{"compound": "C-for-Si substitution in the near-interface region of the SiO₂/4H-SiC(1-100) stack", "system": "d = 0.3 Å from interface 1 into a-SiO₂, first shell 1 C / 3 O", "method": "r2SCAN", "remark": "one site in one model; a metastable level in HSE06; includes a wider rearrangement of the stack; involves a charge that breaks a bond of the interface's own; the same calculation in HSE06 missed its lab check", "transition level above valence band of 4H-SiC (-1/-2) [eV]": 1.50}